Compound, Symmetry, Method, Excess of the least direct gap over the band gap by HSE06 with spin-orbit coupling [eV], Narrowing of HSE06's band gap by spin-orbit coupling [eV]
SiS, Cmc21, HSE06 with spin-orbit coupling, 0.14, 0.00
AgHg2GaTe4, I-42m, HSE06 with spin-orbit coupling, 0.00, 0.28